Computed values

At the r2SCAN-L level, an ordered Zr0.5Ti0.5Pd(110) slab (space group P4/mmm) (10.8 Å film) shows a workfunction of 3.78 eV.
According to HSE06, a (10-10) film of PdAuSb2 (about 15 Å thick) has a workfunction of 4.68 eV.
At the PBEsol level, Li3AgGa2Al3 (space group P-62m) shows a mean atomic volume of 15.8 Å³ per atom.
According to HSE06, an Al4MoTi(110) slab (space group Imma) (8.2 Å film) has a N(E) within ~0.2 eV of E_F of 0.326 states/eV per atom, a spin polarisation in the vicinity of the Fermi level of -9.02 % and a maximum atom-resolved spin moment of 1.264 μB.
At the PBEsol level, a neutral Au-on-In antisite (next to 1 Ag and 8 Au) in Au6AgIn3 (space group P21/m) (40-atom cell) shows an average outward breathing displacement of the defect's nearest neighbours of -0.030 Å and a maximum host-atom displacement of 0.239 Å.
According to HSE06, a substitutional palladium impurity at the gold site (8-fold site) in SnZn4Au3Ca2 (space group C222) (1 in 9) has a N(E) within ~0.4 eV of E_F of 0.349 states/eV per atom.
At the GAM level, Zn substituting for Ni in Rh3Ni (space group Pm-3m) (1 in 8) (remark: doubtful) shows a total magnetization of the cell of 19.26 μB.
According to PBEsol, Sn6AuPd3 (space group R-3m) has an E_f of -0.41 eV/atom.
According to PBEsol, CuAu4 (space group I4/m) has a N(E) within ~0.2 eV of E_F of 0.289 states/eV per atom.
At the PET-OMat-S (machine-learned potential) level, InPt4 (space group Imma) shows a mean atomic volume of 16.7 Å³ per atom.
At the HSE06 level, a substitutional manganese impurity at the silicon site in pentaniobium trisilicide (Nb5Si3) (space group P63/mcm) (1 in 12) shows a N(E) within ~0.4 eV of E_F of 0.517 states/eV per atom.
According to PBEsol, a PdCsBr3(010) slab (space group C2/m) (16.1 Å film) has an electron affinity χ of 4.71 eV.
According to PBEsol, a LaCa5N4(100) slab (space group C2/m) (22.7 Å film) has an E_surf of 0.59 J/m2.
According to r²SCAN, a neutral rhodium-site vacancy in Hg2Rh (space group P4/mmm) (24-atom cell) has a N(E) within ~0.4 eV of E_F of 0.384 states/eV per atom.
According to r²SCAN, an Au2IrMg3(110) slab (space group P4/mmm) (8.8 Å film) (remark: doubtful) has a N(E) within ~0.2 eV of E_F of 0.400 states/eV per atom.
According to r²SCAN, a free-standing 2D crystal of WNbSSe3 (space group Pmn21) (2 layers) has a N(E) within ~0.2 eV of E_F of 0.414 states/eV per atom.
At the r²SCAN level, a FeVTa6(100) slab (space group I4/mmm) (6.7 Å film) shows a workfunction of 4.75 eV.
At the LDA level, CdZnGe2O6 (space group R3) (remark: doubtful: it includes the strain energy of another functional's geometry) shows an E_f of -1.85 eV/atom.
At the r2SCAN-L level, a substitutional lead impurity at the silver site (site 2 of 3) in Ag4SiSe4 (space group Cm) (1 in 16) (remark: doubtful: it includes the strain energy of another functional's geometry) shows a substitution energy of 0.01 eV.
According to HSE06+D3(BJ), a substitutional gold impurity at the mercury site in AlHgSCl (space group P3m1) (1 in 9) has a calculated gap between the highest occupied and lowest unoccupied levels of 0.000 eV.
According to HSE06+D3, a sheet of AuPS2 (space group Pm) (3 layers) has a calculated lowest direct band-gap energy E_dir of 1.396 eV.
According to r2SCAN+rVV10, Mo substituting for Nb in PtNb2Te6 (space group C2/m) (1 in 10) has a N(E) within ~0.4 eV of E_F of 0.263 states/eV per atom.
At the OFR2 level, ordered InAs0.8Sb0.2 (space group Imm2) (remark: doubtful: it includes the strain energy of another functional's geometry) shows an E_f of -0.28 eV/atom.
According to r²SCAN, the (110) surface of CaIrO3 (space group Cmcm) (6.0 Å film) (remark: doubtful: it includes the strain energy of another functional's geometry) has an E_surf of 1.57 J/m2.